Simulation summary

1. Ga4Al3As7 [R3m]: PBEsol mean electron mass 0.06 electron masses